Calculated properties

ordered Hf0.5Zr0.5Se1.75Te0.25 in Cm, monoclinic, +2% uniaxial strain along [001] by HSE06+D3(BJ) → theoretical bandgap 0.37 eV
Au1 Cu1 Pd4 Sn2 in Pmmm, orthorhombic, -1.5% biaxial strain in the (001) plane by r2SCAN → maximum distance from Sn to its first-shell neighbors 2.965 angstrom, perpendicular strain ε⊥ along the (001) normal 2.067 %
Cu1 Zr1 in Cm, monoclinic by PET-MAD-S 1.6 (machine-learned potential) → volume 17.5 Å^3/atom
Fe3Co3Pd2 in P4mm by r2SCAN → magnetic moment per atom 1.86 μ_B/atom
Ag1 Cu1 Ge1 S3 in Cm, monoclinic, -1.5% biaxial strain in the (001) plane by SevenNet-l3i5 (machine-learned potential) → ΔE vs. the undeformed cell 2.002 meV/atom, average of the two in-plane principal stresses (tension taken as positive) -1.040 GPa
Ga2 Hg1 Mn1 Sr1 in P4/mmm, tetragonal by r2SCAN → E_form -0.21 eV atom⁻¹
PtPd3Fe4 in I4/mmm, spins alternating (110) planes by PBEsol → volume 13.2 Å^3/atom
Bi2 Co1 Fe1 O8 in Cmmm, orthorhombic by r2SCAN (remark: doubtful: the run may have ended in a false, metastable or unconverged electronic or spin state) → magnetic moment per atom 0.39 μ_B/atom
Cu3 In3 Ni4 in P2/m, monoclinic by PBEsol → lowest optical-branch frequency at the BZ center (negative for an imaginary mode) 47.65 cm⁻¹
Cu2 Hf1 Mn1 S4 in Fmm2, orthorhombic by PBEsol → CBM effective mass 0.87 m₀
Al1 Cu1 Mg2 S4 in I-42m, tetragonal by SCAN → CBM effective mass 0.25 m₀
Sc4TaNbCo6 in I4/mmm by r2SCAN → B0 128 GPa
Ga2 O4 Ta1 in Imma, orthorhombic by PBEsol → volume 13.8 Å^3/atom
Cu1 Lu2 O4 in I4/mmm, tetragonal by r2SCAN (remark: doubtful: it includes the strain energy of another functional's geometry) → E_form -2.93 eV atom⁻¹
As2 Ta1 W1 in Imm2, orthorhombic by PBEsol → E_form -0.28 eV atom⁻¹
Cu1 P2 Si1 in I-42d, tetragonal, -3.6% uniaxial strain along [100], other dimensions held by r2SCAN → density of states N(E) averaged over approximately EF ± 0.2 eV 0.496 states/eV per atom, longitudinal stress in uniaxial tension (+) or compression (−) -3.875 GPa